{"formula": "HfO6PtSr2", "sg": "C2/m", "case": "+3% equibiaxial strain in (001)", "xc": "DFT-r2SCAN", "softest optical mode frequency at q = 0 (negative if unstable) [cm⁻¹]": 22.08, "⟨ε_∞⟩": 5.175, "long-wavelength index of refraction (isotropic average)": 2.275}